First-principles data

We ran r²SCAN on CaMg2BiN (space group P4/mmm) and found that its E_form is -0.81 eV/atom. When Pt8In (space group I4/mmm) is calculated with r²SCAN, the E_form is -0.19 eV/atom. When Ru2ScSi2 (space group Pbcm, #57) is calculated with r²SCAN, the E_form is -0.86 eV/atom. When UCaK2S4 (space group P2/m, #10) is calculated with r2SCAN+rVV10, the E_form is -1.93 eV/atom. When Pd2YGe2 (space group P4/nmm, #129) is calculated with r²SCAN, the E_form is -0.80 eV/atom. When Pb2BaCs2Se4 (space group C2/m, #12) is calculated with r2SCAN+rVV10, the E_form is -1.28 eV/atom. When BaSiAs2 (space group C2/c) is calculated with r2SCAN+rVV10, the E_form is -0.83 eV/atom. When CuLi3F7 (space group Cm, #8) is calculated with r²SCAN, the E_form is -2.30 eV/atom.